Relaxed structures from a DFT study of the reaction O-Y(C5H5)2* + H2O → O-Y(C5H5)(OH)* + CpH (co-reactant's ligand exchange; following O-H* + YCp3 → O-Y(C5H5)2* + CpH; the grafted Y is bonded to one O and one OH of the surface) on α-cristobalite SiO2(101) with 4.9 single silanols per nm²

They can include metastable forms, forms that only their symmetry keeps from distorting, and reference structures, such as a clean host or a free molecule. Many lattices were held, and may come from another functional. Learned potentials proposed many of the starting structures, and made any amorphous part.

A slab (5 C, 21 H, 65 O, 32 Si and 1 Y atoms), relaxed in r2SCAN+rVV10 with the first 40 atoms held:
124
Lattice="12.8567 0 0 -2.0524 12.6918 0 0 0 25" pbc="T T F"
H 7.08 2.814 6
H 3.353 5.987 6
H -0.375 9.16 6
H 8.755 12.333 6
H 1.73 0.184 6.474
H 10.859 3.357 6.474
H 7.132 6.53 6.474
H 3.405 9.703 6.474
O 5.86 1.102 7.332
O 2.133 4.275 7.332
O 11.262 7.448 7.332
O 7.535 10.621 7.332
Si 6.589 2.542 7.355
Si 2.862 5.715 7.355
Si -0.866 8.888 7.355
Si 8.264 12.061 7.355
Si 2.254 0.294 7.843
O 9.266 0.518 7.774
Si 11.383 3.467 7.843
O 5.539 3.691 7.774
Si 7.656 6.64 7.843
O 1.812 6.864 7.774
Si 3.929 9.813 7.843
O 10.942 10.037 7.774
O 0 2.816 7.898
O 9.129 5.989 7.898
O 5.402 9.162 7.898
O 1.675 12.335 7.898
Si 5.232 0.017 8.345
O 2.383 1.84 8.29
Si 1.505 3.19 8.345
O 11.512 5.013 8.29
Si 10.634 6.363 8.345
O 7.785 8.186 8.29
Si 6.907 9.536 8.345
O 4.058 11.358 8.29
O 7.806 2.577 8.414
O 4.078 5.75 8.414
O 0.351 8.923 8.414
O 9.48 12.096 8.414
Si 9.11 1.721 8.852
O 10.408 2.679 8.867
Si 5.378 4.893 8.855
O 6.681 5.849 8.866
Si 1.651 8.065 8.854
O 2.955 9.02 8.865
Si 10.776 11.236 8.851
O -0.776 12.19 8.866
O 5.234 0.64 9.845
O 1.516 3.841 9.816
O 10.657 7.011 9.822
O 6.949 10.179 9.822
O 1.469 7.474 10.347
O 10.526 10.651 10.334
O 8.943 1.147 10.357
O 5.192 4.328 10.358
O 0.078 2.168 11.246
O 9.187 5.348 11.223
O 5.447 8.521 11.205
Si 6.257 9.92 11.245
O 1.67 11.706 11.237
Si 4.53 0.411 11.286
Si 0.849 3.596 11.259
Si 9.976 6.765 11.256
O -0.183 4.8 11.584
O 8.948 7.969 11.585
O 5.244 11.141 11.563
O 3.58 1.657 11.658
Si 9.417 1.376 11.89
Si 5.655 4.549 11.896
Si 1.917 7.721 11.886
Si 11.039 10.844 11.858
O -0.366 10.181 12.03
O 10.878 0.773 12.19
O 7.129 3.942 12.154
O 3.393 7.119 12.17
O 2.027 9.286 12.236
O -1.676 12.409 12.226
O 9.503 2.94 12.27
O 5.779 6.121 12.263
O 5.706 0.372 12.429
Si 12.447 1.116 12.39
O 2.014 3.648 12.37
Si 8.676 4.322 12.376
O 11.124 6.782 12.395
Si 4.942 7.495 12.365
O 7.387 9.941 12.403
Si 1.149 10.651 12.382
Si -0.402 5.921 12.735
Si 8.721 9.081 12.742
Si 5.031 12.276 12.681
O 8.334 0.584 12.814
Si 3.323 2.792 12.804
O 0.865 6.922 12.827
O 9.98 10.087 12.831
O 4.608 3.785 12.855
O 8.921 5.02 13.831
O 5.216 8.22 13.809
O 1.341 11.298 13.814
O -0.124 1.772 13.851
H 0.804 1.766 14.144
H 6.125 8.128 14.136
O 4.772 11.491 14.135
O 2.929 2.169 14.228
H 9.835 4.978 14.155
O -0.754 5.202 14.155
O 8.365 8.344 14.154
H 5.183 10.614 14.211
H 8.735 7.464 14.297
H -0.312 4.368 14.355
H 3.606 1.732 14.838
Y 2.72 11.638 15.352
H 3.009 8.363 15.461
O 4.615 0.997 15.796
C 2.912 9.14 16.209
H 4.835 1.624 16.487
H 0.709 9.334 16.45
C 1.704 9.649 16.733
H 5.037 9.645 16.668
C 3.982 9.829 16.831
C 2.024 10.655 17.679
C 3.434 10.761 17.745
H 1.316 11.231 18.261
H 3.992 11.43 18.388

A slab (5 C, 21 H, 65 O, 32 Si and 1 Y atoms), relaxed in r2SCAN+rVV10 with the first 40 atoms held:
124
Lattice="12.8567 0 0 -2.0524 12.6918 0 0 0 25" pbc="T T F"
H 7.08 2.814 6
H 3.353 5.987 6
H -0.375 9.16 6
H 8.755 12.333 6
H 1.73 0.184 6.474
H 10.859 3.357 6.474
H 7.132 6.53 6.474
H 3.405 9.703 6.474
O 5.86 1.102 7.332
O 2.133 4.275 7.332
O 11.262 7.448 7.332
O 7.535 10.621 7.332
Si 6.589 2.542 7.355
Si 2.862 5.715 7.355
Si -0.866 8.888 7.355
Si 8.264 12.061 7.355
Si 2.254 0.294 7.843
O 9.266 0.518 7.774
Si 11.383 3.467 7.843
O 5.539 3.691 7.774
Si 7.656 6.64 7.843
O 1.812 6.864 7.774
Si 3.929 9.813 7.843
O 10.942 10.037 7.774
O 0 2.816 7.898
O 9.129 5.989 7.898
O 5.402 9.162 7.898
O 1.675 12.335 7.898
Si 5.232 0.017 8.345
O 2.383 1.84 8.29
Si 1.505 3.19 8.345
O 11.512 5.013 8.29
Si 10.634 6.363 8.345
O 7.785 8.186 8.29
Si 6.907 9.536 8.345
O 4.058 11.358 8.29
O 7.806 2.577 8.414
O 4.078 5.75 8.414
O 0.351 8.923 8.414
O 9.48 12.096 8.414
Si 10.768 11.239 8.848
Si 9.108 1.721 8.85
O 10.409 2.678 8.864
Si 5.377 4.885 8.852
O 6.677 5.846 8.869
Si 1.655 8.073 8.864
O 2.961 9.018 8.866
O -0.771 12.179 8.871
O 5.301 0.632 9.832
O 1.554 3.83 9.821
O 10.684 6.997 9.827
O 6.887 10.165 9.834
O 8.934 1.15 10.347
O 5.168 4.25 10.322
O 10.445 10.685 10.33
O 1.496 7.593 10.415
O 0.139 2.072 11.178
Si 0.893 3.504 11.249
O 9.182 5.327 11.193
O 1.887 11.553 11.201
Si 4.66 0.322 11.277
Si 10.003 6.72 11.257
O 5.53 8.503 11.345
Si 6.287 9.942 11.316
O 3.564 1.477 11.58
O -0.164 4.677 11.589
O 9.002 7.931 11.608
O 5.275 11.126 11.72
O -0.338 10.226 11.801
Si 11.031 10.836 11.826
Si 9.416 1.375 11.877
Si 5.642 4.433 11.86
Si 1.905 7.697 11.978
O 10.886 0.753 12.118
O 7.138 3.875 12.091
O 9.559 2.947 12.241
O 5.704 6.004 12.206
Si 8.673 4.289 12.339
O 3.409 7.214 12.279
Si 1.111 10.699 12.335
O -1.68 12.375 12.296
O 5.774 0.377 12.435
Si 12.438 1.089 12.352
O 2.052 3.512 12.375
O 11.165 6.683 12.389
Si 5.002 7.431 12.441
O 7.511 9.967 12.376
O 1.828 9.213 12.615
Si 3.352 2.604 12.728
Si -0.39 5.786 12.742
O 8.362 0.64 12.831
O 4.626 3.602 12.809
O 0.896 6.77 12.842
Si 8.781 9.056 12.751
O 10.096 10 12.852
Si 5.082 12.277 12.871
O -0.169 1.833 13.786
O 8.869 5.006 13.794
O 1.143 11.397 13.768
O 5.37 7.939 13.944
H 3.207 0.899 14.145
H 0.743 1.782 14.116
O 2.993 1.847 14.125
H 6.316 8.048 14.143
H -0.471 4.11 14.215
H 9.745 4.902 14.189
O -0.713 5.045 14.155
O 8.396 8.324 14.157
H 8.764 7.446 14.317
H -1.179 8.197 14.419
O 5.018 11.72 14.358
H 4.478 10.949 14.683
H 4.37 9.011 15.117
Y 1.634 9.764 15.105
C -0.679 8.498 15.33
O 3.679 9.661 15.307
H -1.534 10.521 15.683
H 0.601 6.735 15.823
C -0.871 9.725 16
C 0.27 7.736 16.066
C -0.027 9.738 17.137
C 0.664 8.5 17.187
H 0.04 10.532 17.871
H 1.367 8.193 17.951
